Calculated properties

- aluminum antimonide, Pt in an interstitial position (Pt_i), Δμi = 0 for all elements, relative to the elemental phases: hybrid DFT (HSE06) (remark: a lower state may be missing; a hybrid suits this metal reservoir poorly; not checked against measurements) ΔHf (EF = E_VBM + Eg/2) 0.27 eV, favored charge state for the Fermi level at the gap center 0.00 e, formation energy at the VBM for charge state 0 0.27 eV, formation energy at the VBM for charge state -2 3.24 eV
- MgZnSe2 (space group P-4m2), Bi on Se's site, an ordered alloy, with the pure elements as reservoirs: rev-vdW-DF2 with HSE06 band edges (remark: not checked against measurements) ΔHf (EF = E_VBM + Eg/2) 3.45 eV, favored charge state for the Fermi level at the gap center 0.00 e
- Ge4Se3S (space group P-1), Se-site Sn (SnSe), chemically ordered alloy, 2i position bonded to 3 germanium atoms at 2.57 Å on average, referenced to the pure elemental phases: rev-vdW-DF2 with HSE06 band edges (remark: not checked against measurements) ΔHf (EF = E_VBM + Eg/2) 2.00 eV, favored charge state for the Fermi level at the gap center 0.00 e
- Al8SbAs7 (space group F-43m), Al-site La (LaAl), ordered-alloy host, Wyckoff position 16e, coordinated by 4 As atoms (mean bond length 2.48 Å), elemental reservoirs: hybrid DFT (HSE06) (remark: a lower state may be missing; a hybrid suits this metal reservoir poorly; not checked against measurements) ΔHf (EF = E_VBM + Eg/2) -0.13 eV, favored charge state for the Fermi level at the gap center 0.00 e, formation energy at the VBM for charge state 0 -0.13 eV
- rhombohedral molybdenum disulfide, Mn in an interstitial position (Mn_i), Δμi = 0 for all elements, relative to the elemental phases: rev-vdW-DF2 with HSE06 band edges (remark: a lower state may be missing; not checked against measurements) ΔHf (EF = E_VBM + Eg/2) 1.38 eV, favored charge state for the Fermi level at the gap center 1 e
- MgZnO2 (space group Pmc21), Cu on Mg's site, an ordered alloy, with the pure elements as reservoirs: rev-vdW-DF2 with HSE06 band edges (remark: not checked against measurements) ΔHf (EF = E_VBM + Eg/2) 5.15 eV, favored charge state for the Fermi level at the gap center 0.00 e
- Ga7AlAs8 (space group F-43m), Au in an interstitial position (Au_i), ordered alloy, chemical potentials referenced to the elemental phases: hybrid DFT (HSE06) (remark: a lower state may be missing; not checked against measurements) ΔHf (EF = E_VBM + Eg/2) 2.45 eV, favored charge state for the Fermi level at the gap center 1 e, formation energy at the VBM for charge state +1 1.71 eV, formation energy at the VBM for charge state -1 4.20 eV
- MgZn3Se4 (space group P-43m), Zn-site La (LaZn), ordered alloy, chemical potentials referenced to the elemental phases: rev-vdW-DF2 with HSE06 band edges (remark: not converged with the cell's size; not checked against measurements) ΔHf (EF = E_VBM + Eg/2) -1.53 eV, favored charge state for the Fermi level at the gap center 1 e
- GaAl3P4 (space group P-43m), Na on Al's site, an ordered alloy, with the pure elements as reservoirs: hybrid DFT (HSE06) (remark: not checked against measurements) ΔHf (EF = E_VBM + Eg/2) 3.60 eV, favored charge state for the Fermi level at the gap center -2 e, formation energy at the VBM for charge state +1 3.89 eV, formation energy at the VBM for charge state 0 4.25 eV, formation energy at the VBM for charge state -1 4.83 eV, formation energy at the VBM for charge state -2 5.91 eV
- normal spinel magnesium aluminate, Al-site vanadium, Δμi = 0 for all elements, relative to the elemental phases: r2SCAN with HSE06 band edges (remark: not checked against measurements) ΔHf (EF = E_VBM + Eg/2) 1.96 eV, favored charge state for the Fermi level at the gap center 0.00 e
- PZT 50/50 (space group R3m), Pb-site Gd (GdPb), Wyckoff 3a site with 9 O neighbours, mean distance 2.77 Å, chemical potentials set to the elemental phases: hybrid DFT (HSE06) (remark: the guest's 4f shell is frozen; not checked against measurements) ΔHf (EF = E_VBM + Eg/2) -5.63 eV, favored charge state for the Fermi level at the gap center 1 e, formation energy at the VBM for charge state +1 -7.59 eV
- InAlP2 (space group P-4m2), Pt in an interstitial position (Pt_i), Δμi = 0 for all elements, relative to the elemental phases: r2SCAN with HSE06 band edges (remark: a lower state may be missing; not checked against measurements) ΔHf (EF = E_VBM + Eg/2) 1.26 eV, favored charge state for the Fermi level at the gap center 0.00 e
- antiferroelectric lead zirconate, Pt in an interstitial position (Pt_i), Δμi = 0 for all elements, relative to the elemental phases: rev-vdW-DF2 with HSE06 band edges (remark: a lower state may be missing; not checked against measurements) ΔHf (EF = E_VBM + Eg/2) 2.43 eV, favored charge state for the Fermi level at the gap center 0.00 e
- BiSbTe3 (space group P2/m), Bi-site Si (SiBi), ordered alloy, chemical potentials referenced to the elemental phases: rev-vdW-DF2 with HSE06 band edges (remark: an unsure finite-size correction; not checked against measurements) ΔHf (EF = E_VBM + Eg/2) 0.86 eV, favored charge state for the Fermi level at the gap center -1 e